formula  symmetry  case  lab value  functional  result
Mo-Ru compound MoRu  P4/mmm  keeping the TaRu lattice  -  DFT-PBE  mean nearest-neighbour (NN) spacing 2.757 angstrom; average of the 14 shortest interatomic distances from the Mo site 2.938 angstrom
In3GaSbAs3  R3m  +1% biaxial strain in the (0001) plane  -  MACE-MPA-0 (machine-learned potential)  V/N 30.1 Å^3/atom
HfCl$_{3}$ (hafnium chloride)  P-31m  -  -  TPSS  density of states at the Fermi level 0.727 states/eV per atom
GaSe (gallium selenide)  P6$_{3}$/mmc  +3% biaxial strain parallel to (11-20)  unstrained GaSe (hexagonal): density = 5.03 g/cm³ (300 K)  DFT-PBE  cell length a 3.907 angstrom; unit cell dimension c 6.970 angstrom; mass density 5.492 g/cc; mean nearest-neighbour (NN) spacing 2.816 angstrom; shortest center-to-vertex distance in the Ga coordination polyhedron 2.816 angstrom; longest Ga bond length in the first coordination shell 2.858 angstrom